Computed values

HSE predicts that a neutral Ge-on-Ca antisite (site 2 of 2) in Ca2GeO4 (P21/c) (28-atom cell) has a calculated widest gap near the Fermi level of 4.473 eV and a calculated gap between filled and empty levels of 4.473 eV.
GGA-PBE gives a (010)-oriented surface of LaSbO₄ (lanthanum orthoantimonate) (Pbcn) (t_film = 19.4 Å) a calculated smallest direct gap of 2.623 eV.
GGA-PBEsol predicts that the (100) surface of HfZrC2 (P4/nmm) (6.6 Å film) has a density of states within about 0.2 eV of the Fermi level of 0.294 states/eV per atom.
GGA-PBEsol predicts that an ultrathin sheet of MoSeTe (P3m1) (1L) has a calculated smallest direct gap of 1.337 eV.
SCAN predicts that Nb3Mo3N4 (P4mm) has a density of states within about 0.4 eV of the Fermi level of 0.334 states/eV per atom.
GGA-PBE predicts that Nb₃CN₂ (Immm) has a lattice constant a of 3.131 Å, a lattice constant b of 4.426 Å, a lattice constant c of 9.519 Å, a density of 8.024 g/cm³, a mean distance to the nearest neighbour of 2.189 Å and a shortest distance between two atoms of 2.162 Å.
r²SCAN predicts that a (111)-oriented surface of Ba₂Si (dibarium silicide) (Fm3̄m) (t_film = 4.6 Å) has a surface energy of 0.34 J/m2.
GGA-PBEsol gives Ti(Mn) (site 1 of 3) in AlCuMn₆C₂ (P4/mmm) (sublattice concentration 1/24) a lattice constant a of 3.757 Å, a lattice constant c of 7.644 Å, a mean distance from the doped site to its 2 nearest neighbours of 2.019 Å and a change in volume per atom of 0.790 %.
MACE-MPA-0+D3(BJ) (machine-learned potential) predicts that ZnSn₃O₄ (Amm2) has a formation energy of -1.38 eV/atom.
GGA-PBE gives the (11-20) surface of Nb2AlC MAX phase (P63/mmc) (7.8 Å film) a mean distance to the nearest neighbour of 2.294 Å, a distance between the film's outermost nuclei of 6.219 Å and a shortest distance between two atoms of 2.075 Å.
HSE predicts that a neutral Se vacancy in a sheet of GaSe (36-atom cell) (remark: doubtful) has an electron affinity of 4.40 eV.
r²SCAN gives a neutral Na vacancy (site 2 of 2) in Na3LiAl4O8 (C2) (32-atom cell) a net spin moment of the cell of 1 μB and a largest spin moment on one atom of 0.137 μB.
PBE+D3 gives the (110) surface of SiCO4 (C2221) (13.5 Å film) a calculated band gap of 3.12 eV.
SevenNet-0 (machine-learned potential) gives a (0001)-oriented hexagonal lanthanum(III) chloride surface (t_film = 4.4 Å) a surface energy of 0.07 J/m2.
HSE predicts that neutral Te(Ge) in rhombohedral germanium monotelluride (periodic cell with 32 atoms) (remark: doubtful) has a calculated gap between filled and empty levels of 0.000 eV.
WC gives a (001)-oriented ordered Sc₀.₅In₀.₅N surface (I4₁/amd) (t_film = 6.8 Å) (remark: doubtful: it includes the strain energy of another functional's geometry) a surface energy of 1.09 J/m2.
MACE-MPA-0 (machine-learned potential) gives Te(Sb) in ZnSnSb₂ (zinc tin antimonide) (I4̄2d) (sublattice concentration 1/16) a substitution energy of -0.19 eV.
r2SCAN+D3(BJ) predicts that a sheet of LiAuI4 (P21/c) (1 layer) has an ionization potential of 6.36 eV.
GGA-PBEsol predicts that neutral V(Ge) (site 2 of 2) in PbGeC₂ (P3m1) (32-atom supercell, referenced to the pure elements) has a formation energy of 5.87 eV.
GGA-PBEsol predicts that a (0001)-oriented Bi₃Pt₂Sb surface (R3̄) (t_film = 7.9 Å) has a mean distance to the nearest neighbour of 2.815 Å, a distance between the film's outermost nuclei of 6.230 Å and a shortest distance between two atoms of 2.789 Å.
GGA-PBEsol gives the (100) surface of CsCuO (Cmcm) (8.9 Å film) a surface energy of 0.23 J/m2.
GGA-PBEsol predicts that a (0001)-oriented α-quartz silicon dioxide surface (P3₂21) (t_film = 10.9 Å) has a mean distance to the nearest neighbour of 1.598 Å, a distance between the film's outermost nuclei of 9.996 Å and a shortest distance between two atoms of 1.520 Å.
BLYP predicts that AlInCu₂O₄ (P3̄m1) has a volume of 12.8 Å³/atom.
r²SCAN gives neutral V(Ta) in WTaSSe₃ (P3m1) (24-atom supercell, referenced to the pure elements) (remark: doubtful: it includes the strain energy of another functional's geometry) a formation energy of 4.49 eV.